Calculated properties

Ge7S2Se2Te3 (Cm), Ga substituting for Ge (site 6 of 7), 1 in 28 by HSE06 (remark: doubtful: it includes the strain energy of another functional's geometry) → substitution energy E<sub>sub</sub> -0.04 eV
RhNiAl<sub>2</sub> (P4/mmm, #123), Si<sub>Al</sub> center (site 1 of 2), 1/12 substitution by MACE-MPA-0 (machine-learned potential) → substitution energy E<sub>sub</sub> 0.68 eV
CsK<sub>2</sub>ScP<sub>2</sub>O<sub>8</sub> (P-3m1, #164), Ca<sub>K</sub> center, 1/4 substitution by r2SCAN → substitution energy E<sub>sub</sub> 1.22 eV
wolframite-type ScTaO<sub>4</sub> (P2/c, #13), As<sub>Sc</sub> center, 1/4 substitution by LDA (remark: doubtful: it includes the strain energy of another functional's geometry) → substitution energy E<sub>sub</sub> 7.81 eV